DFT results

Li4NbO4 (I4/m), +0.5% uniaxial strain along [100]; PBE; cell length c 3.292 Å; mass per unit volume 3.131 g/cc; nearest-neighbor distance averaged over all atoms 1.946 Å; shortest bond length from O to its first coordination sphere 1.943 Å; longest O–X distance (X = first-shell neighbor) 2.074 Å; mean transverse strain ε_trans -0.154 %
chromium thiophosphate, sheet, +1% biaxial strain in its plane; rVV10; ionization potential (IP) 5.83 eV